Simulation summary

Ag<sub>6</sub>InSn (space group P4/mmm, #123), ε_[001] = +1%, uniaxial by DFT-PBEsol -> mean transverse strain -0.442 %
ordered Al<sub>0.25</sub>In<sub>0.5</sub>Ga<sub>0.25</sub>As (space group P-42m, #111), ε_[001] = +0.8%, uniaxial by DFT (r2SCAN) -> mean transverse strain -0.264 %
NbMoN<sub>2</sub> (space group P-3m1, #164), ε_[0001] = -2%, uniaxial by DFT-PBEsol -> mean transverse strain 0.525 %
SnReS<sub>4</sub> (space group P-6m2, #187), ε_[1-100] = -1.5%, uniaxial by PBE+D3(BJ) -> mean transverse strain 0.522 %